r2SCAN+rVV10 with HSE06 band edges predicts that bismuth telluride (0001) (R$\bar{3}$m) grown on molybdenum trioxide (100) (Pnma) has a valence-band edge of Bi$_2$Te$_3$ above that of MoO$_3$ of 2.93 eV and a conduction-band edge of Bi$_2$Te$_3$ above that of MoO$_3$ of -0.19 eV.
r2SCAN+rVV10 with HSE06 band edges predicts that Ca$_4$P$_2$O(001) (I4/mmm) grown on Cd$_2$GeAs$_4$(001) (Pnma) has a valence-band edge of Ca$_4$P$_2$O above that of Cd$_2$GeAs$_4$ of -0.66 eV and a conduction-band edge of Ca$_4$P$_2$O above that of Cd$_2$GeAs$_4$ of 0.65 eV.
r2SCAN+rVV10 gives F-43m GaAs(100) on I-42d ZnSnAs2(100), fit 3 (remark: not checked against measurements) a valence-band edge of GaAs above that of ZnSnAs$_2$ of -0.16 eV and a conduction-band edge of GaAs above that of ZnSnAs$_2$ of 0.48 eV.
r2SCAN+rVV10 with HSE06 band edges gives indium arsenide (100) (F$\bar{4}$3m) grown on zinc tin arsenide (100) (I$\bar{4}$2d), coincidence cell 3 (remark: not checked against measurements) a valence-band edge of InAs above that of ZnSnAs$_2$ of -0.11 eV and a conduction-band edge of InAs above that of ZnSnAs$_2$ of -0.46 eV.